Calculated properties

When gaseous LaCl2(NHtBu)⁺ (doublet, rearranged, cation of: (tert-butylamido)dichlorolanthanum) is calculated with ωB97X-D3(BJ), the q_Hirshfeld(La) is 1.04 e, the Hirshfeld charge per Cl atom is -0.26 e, the La Hirshfeld spin population is 0.03 and the spin population (Hirshfeld) of each chlorine atom is 0.00.